Simulation summary

| formula | case | functional | remark | result |
|---|---|---|---|---|
| hydroxylated ZrO<sub>2</sub>(-111) in the monoclinic phase, with 4.5 bridging OH/nm² | reaction O-H* + MoCl5 → O-MoCl4* + HCl, 1.33 nm² supercell, gas pressure 10 Pa | transition-state theory on HSE06-D3(BJ)//r²SCAN+rVV10 | not checked against measurements; with estimated vibrations | Arrhenius desorption energy E<sub>des</sub> of the gaseous product, T = 250 °C 0.52 eV; log10 k<sub>des</sub> (k<sub>des</sub> in s⁻¹) for the gaseous product at 250 °C 10.7 |
| amorphous Ta2O5 with 4.7 OH per nm² | reaction [C4H9S]* + MoO2Cl2 → Cl* + [C4H9S]MoO2Cl at a full inhibitor layer of butanethiol (bound by BuSH + OH* → C4H9S* + H2O; 3.1 per nm²), 1.27 nm² cell, gas at 10 Pa | transition-state theory on ωB97M-V//r²SCAN+rVV10 | not checked against measurements; one patch of a glass that a learned potential made; the slab has a lower form; with estimated vibrations | Arrhenius desorption energy E<sub>des</sub> of the gaseous product, T = 400 °C 1.19 eV; log10 k<sub>des</sub> (k<sub>des</sub> in s⁻¹) for the gaseous product at 400 °C 11.5 |